crystal; symmetry; functional; remark; mixing energy relative to Cd2HgS3 and Cd2HgSe3 in the P3m1 structure [meV/atom]
trigonal Cd4Hg2S5Se; P3m1, #156; PBEsol0; doubtful: it includes the strain energy of another functional's geometry; 8.220